rhombohedral ordered ZnSe<sub>0.5</sub>S<sub>0.5</sub> [R3m], (01-18) slab, outermost layer Zn<sub>2</sub>SeS, subsurface Zn<sub>2</sub>SeS | r²SCAN | mean surface energy: 0.46 J/m² | mean tensile surface stress averaged over directions: 0.3 N/m
cubic Ni<sub>2</sub>TiIn [Fm-3m], (111) slab, outermost layer Ti, subsurface Ni and, on the other side, outermost layer Ni, subsurface In | r²SCAN | mean surface energy: 1.99 J/m² | mean tensile surface stress averaged over directions: 1.0 N/m
Ti5NbBi2 [P-4m2], (110) surface, ending in 2 Bi over 2 Ti and, on the other side, ending in 2 Ti over TiNb | r²SCAN | mean surface energy: 1.47 J/m² | mean tensile surface stress averaged over directions: 2.4 N/m
SmPd2Ge2 [I4/mmm], (001) surface, ending in Sm over Ge and, on the other side, ending in Ge over 2 Pd | r²SCAN | mean surface energy: 1.37 J/m² | mean tensile surface stress averaged over directions: 0.4 N/m
HfMo2 [Fd-3m], (111) surface, ending in 3 Mo over Hf and, on the other side, ending in Hf over Mo | r²SCAN | mean surface energy: 3.02 J/m² | mean tensile surface stress averaged over directions: 2.2 N/m
tetragonal La<sub>2</sub>InGe<sub>2</sub> [P4/mbm], (100) slab, outermost layer In, subsurface Ge and, on the other side, outermost layer Ge, subsurface La | r²SCAN | mean surface energy: 0.85 J/m² | mean tensile surface stress averaged over directions: 0.7 N/m
monoclinic Ba<sub>3</sub>Cu<sub>2</sub>Ag<sub>4</sub> [C2/m], (100) slab, outermost layer Ba, subsurface Ag and, on the other side, outermost layer Ag, subsurface Cu | r²SCAN | mean surface energy: 0.66 J/m² | mean tensile surface stress averaged over directions: 0.2 N/m
hexagonal HoAgPb [P6<sub>3</sub>mc], (0001) slab, outermost layer a half layer of Ho, subsurface Ag and, on the other side, outermost layer a half layer of Ho, subsurface Pb | r²SCAN | mean surface energy: 1.20 J/m² | mean tensile surface stress averaged over directions: -0.6 N/m